| Formula | Case | Theory | Remark | Density of atomic contacts across the interface between film-side N and electrode-side Mo [per nm²] | Shortest N(film)–Mo(electrode) distance [Å] | Average length of interfacial contacts between N atoms of the film and Mo atoms of the electrode [Å] | Density of atomic contacts across the interface between film-side Al and electrode-side Mo [per nm²] | Shortest Al(film)–Mo(electrode) distance [Å] | Average length of interfacial contacts between Al atoms of the film and Mo atoms of the electrode [Å] |
|---|---|---|---|---|---|---|---|---|---|
| wurtzite Al0.67Sc0.33N(0001) capacitor with short-circuited Mo(110) electrodes | 8 cation planes thick, ordered alloy with zigzag chains of the rarer cation, bcc Mo strained to fit the film, single domain, with 1/3 F added for each outermost cation at its top interface, polarized away from the top interface, at the interface that the polarization points away from | r²SCAN+rVV10 | not checked against measurements; an interface reacted | 22.9 | 2.06 | 2.25 | 12.1 | 2.67 | 2.96 |